{"compound": "GaAl5P3As3", "space_group": "P3m1, #156", "method": "ωB97X", "calculated VBM–CBM gap [eV]": 6.54}
{"compound": "Ti6Si2P", "space_group": "P-62m, #189", "method": "MS-PBEl", "calculated VBM–CBM gap [eV]": 0.00}
{"compound": "AlBN2", "space_group": "Pm", "method": "DD-PBE0", "calculated VBM–CBM gap [eV]": 3.12}
{"compound": "LuCuAl", "space_group": "P63mc, #186", "system": "constrained to the LuCuSn lattice", "method": "HISS+SOC", "calculated VBM–CBM gap [eV]": 0.00}
{"compound": "zinc-blende MgSe", "space_group": "F-43m, #216", "system": "(111) plane strained biaxially by +2.25%, remaining dimensions unchanged", "method": "QSGW", "calculated VBM–CBM gap [eV]": 4.70, "observed": "unstrained MgSe (zinc blende, F-43m): band gap 4.05 eV (300 K)"}
{"compound": "Ti4MoIr3", "space_group": "P4/mmm, #123", "method": "HSE12s", "calculated VBM–CBM gap [eV]": 0.00}
{"compound": "TaAlF6", "space_group": "Fm-3m, #225", "method": "r2SCANh", "calculated VBM–CBM gap [eV]": 4.16}
{"compound": "AlWN3", "space_group": "Ama2, #40", "method": "DD-RSH-CAM", "calculated VBM–CBM gap [eV]": 3.11}
{"compound": "Sc2IrCu", "space_group": "Fm-3m, #225", "system": "+0.8% (110) biaxial strain", "method": "MGGAC", "calculated VBM–CBM gap [eV]": 0.00}
{"compound": "Na2MoO2Te2", "space_group": "C2/c, #15", "method": "HSE06", "calculated VBM–CBM gap [eV]": 1.76}
{"compound": "InSe", "space_group": "Pnnm, #58", "system": "constrained to the InS lattice", "method": "HSE06", "calculated VBM–CBM gap [eV]": 1.39, "observed": "unstrained InSe (phase not stated): band gap 1.26 eV (direct)"}
{"compound": "LaZnInGa2", "space_group": "Imm2, #44", "system": "constrained to the LaAuInGa2 lattice", "method": "PBEsol", "calculated VBM–CBM gap [eV]": 0.00}
{"compound": "Mn4Pd3Ni", "space_group": "P4/mmm", "method": "HISS", "calculated VBM–CBM gap [eV]": 0.00}
{"compound": "AuAlS2", "space_group": "I4/mcm, #140", "system": "constrained to the InAlS2 lattice", "method": "LDA", "calculated VBM–CBM gap [eV]": 0.00}
{"compound": "Ca2MgCdO4", "space_group": "Cmmm", "method": "HSE06", "calculated VBM–CBM gap [eV]": 3.40}
{"compound": "Ba2Ca2Ag4As3P", "space_group": "Cm, #8", "method": "GW (G0W0 from r2SCAN)", "calculated VBM–CBM gap [eV]": 0.39}